Simulation summary

hexagonal molybdenum ditelluride, (11-20) plane strained biaxially by +0.75% by vdW-DF3-opt2 => harmonic average of the effective mass of holes over crystal directions 1.365 mₑ